r2SCAN + SOC gives Co2RuZnC (P4/mmm) a Co orbital moment for magnetization along the c axis of 0.040 μB.

r2SCAN+rVV10 with dielectric-dependent hybrid r2SCAN band edges predicts that a film of ZnSnP2(100) on AlInAs2(001) [zincblende (100)], coincidence cell 3 (remark: not checked against measurements) has a valence band offset (ZnSnP2 relative to AlInAs2) of 0.00 eV and a conduction band offset (ZnSnP2 relative to AlInAs2) of 0.19 eV.

r2SCAN + SOC predicts that tetragonal Au2 Fe1 Pd2 (No. 139) has a Fe orbital moment for magnetization along the c axis of 0.061 μB, a Pd orbital moment for magnetization along the c axis of 0.029 μB, a Fe orbital moment for magnetization along the a axis of 0.046 μB and a Pd orbital moment for magnetization along the a axis of 0.030 μB.

r2SCAN predicts that orthorhombic Ag1 Au1 La2 (No. 31) has a zz component of the Au electric-field-gradient tensor in its principal axis system of -15.4 ×10²¹ V/m², a (Vxx − Vyy)/Vzz at the Au site of 0.66, a magnitude of CQ(Au) of 203 MHz and an Au NQR frequency ν_NQR (highest line) of 109 MHz.